Task: estimate the PBEsol on r2SCAN+rVV10 geometries result for a t-Hf0.5Zr0.5O2 (101) slab in vacuum (P42/nmc, 3 cation layers) (indexed on a 3.6 × 3.6 × 5.2 Å cell, Hf and Zr in alternate planes, in-plane lattice relaxed, with areas as cut, bare) (remark: not checked against measurements; the film left that phase as it relaxed, and what it became depends on the search).
Answer: surface excess energy per unit area relative to the parent crystal, averaged over both sides 0.941 J m-2, energy measured from that of the bulk P21/c monoclinic structure 547.9 meV per cation and vacuum-level difference ΔE_vac between the two sides (absolute value) 0.02 eV

Task: estimate the PBEsol on r2SCAN+rVV10 geometries result for a polar o-phase (Pca21) ZrO2 (101) film with 8 layers of metal ions and vacuum on both sides (polar axis [001], (1×2) surface cell of 74 Å² with 3 × (OH⁻ adsorbed on the P+ surface, H⁺ on the P− surface)) (remark: not checked against measurements; includes the effect of the field from its faces' net charge).
Answer: surface excess energy per unit area relative to the parent crystal and gaseous H2O at 0 K, averaged over both sides 1.018 J m-2, energy with respect to the bulk monoclinic (P21/c) phase and isolated H2O at 0 K 346.9 meV per cation and formation energy per pair of surface charges from the clean film and H2O (negative when energetically favoured) -2.362 eV

Q: What does HSE06 on r2SCAN+rVV10 geometries give for a t-HfO2 (001) slab in vacuum (P42/nmc, 2 cation layers) (indexed with a = 3.6 Å, b = 3.6 Å, c = 5.2 Å, coverage of 2 H2O per 25 Å² on each surface) (remark: not checked against measurements; the film left that phase as it relaxed, and what it became depends on the search)?
A: The surface excess energy per unit area relative to the parent crystal and gaseous H2O at 0 K, averaged over both sides is -0.079 J m-2 and the energy with respect to the bulk monoclinic (P21/c) phase and isolated H2O at 0 K is 92.3 meV per cation.